Calculations on CH3C(C)CH(ads) on NiAl(110) with Al/Ni termination with rev-vdW-DF2 yield a shortest bond from adsorbate C to surface Ni of 1.90 Å, a shortest bond from adsorbate C to surface Al of 1.94 Å, a longest C-C bond length within the adsorbate of 1.50 Å and a C-H bond length within the adsorbate of 1.10 Å.
Calculations on CH3C(C)CH2(ads) on Ni(111) with rev-vdW-DF2 yield a shortest bond from adsorbate C to surface Ni of 1.83 Å, a longest C-C bond length within the adsorbate of 1.50 Å and a longest C-H bond length within the adsorbate of 1.13 Å.